SrCuPb in P63/mmc, on the lattice of SrCuGe by HSEsol → calculated Eg 0.00 eV
Mg2Zn2STe3 in R3m by r2SCAN → calculated Eg 0.94 eV
Ba₂Pd₂Pt₂Sb₃ in I4̄m2 by OFR2 → formation energy -0.80 eV per atom
AlAsPTl in Cm, on the lattice of InAlPAs by M06 → calculated lowest direct bandgap 1.718 eV
O₁₁Sc₂Si₄ in P1̄, at 1.5 GPa by r²SCAN+D3(BJ) → calculated Eg 4.75 eV
HfTa2VO8 in C222, at 3 GPa by PBEsol → magnetic moment per atom 0.21 μB per atom
Br₅HfITl₂ in I4mm by LDA (remark: doubtful: it includes the strain energy of another functional's geometry) → formation energy -1.35 eV per atom
TaWMo2C4 in P3m1, at 3 GPa by LDA → average DOS within approximately ±0.2 eV of the Fermi level 0.345 states/eV per atom
Cr₂Ga₂Se₅ in P3̄m1 by rVV10 → formation energy -0.40 eV per atom
Ga₄Ir₈LiMgZn₂ in I4/mmm by PBEsol → formation energy -0.33 eV per atom
Al₉In₃N₂ in P3̄m1 by PBEsol → cell volume per atom 17.3 Å3/atom
Lu2SnSe in R-3m by PET-OMat-S (machine-learned potential) → compression modulus 63 GPa
AsCsNaRb in P6₃mc, at 2 GPa by r²SCAN+D3(BJ)-ATM → cell volume per atom 33.5 Å3/atom
AgAu₂Bi₂Ni₃ in Amm2 by r2SCAN → formation energy 0.26 eV per atom
AgInSn in R3m by LDA (remark: doubtful: it includes the strain energy of another functional's geometry) → formation energy 0.10 eV per atom
B19 MoRh, +2.4% uniaxial strain along [100] by vdW-DF-cx → average DOS within approximately ±0.2 eV of the Fermi level 0.789 states/eV per atom, mean magnitude of the group velocity on the Fermi surface 5.166 10⁵ m/s